Calculated properties

[r2SCAN+rVV10] Ni3SrBa (P3m1, trigonal): reflectance (450 nm) = 47 %, reflectance (550 nm) = 47 %, reflectance (633 nm) = 49 %, reflectance (650 nm) = 50 %
[r²SCAN] InTaHf2C2 (P63/mmc, hexagonal): interband ε2 (0.5 eV) = 36, interband ε2 (0.75 eV) = 27, interband ε2 (1 eV) = 26, interband ε2 (1.25 eV) = 26, interband ε2 (1.5 eV) = 26, interband ε2 (2 eV) = 23
[r2SCAN+rVV10] CdMg2Te3 (Cc, monoclinic): gap slope with pressure = 106 meV/GPa, calculated gap slope with log volume = -4.21 eV, calculated least direct gap slope with log volume = -4.21 eV, hydrostatic bulk modulus = 39.8 GPa
[r²SCAN] PtNi5Fe6 (Cmmm, orthorhombic): magnetisation = 1.76 T, spin polarisation at Fermi level = -49 %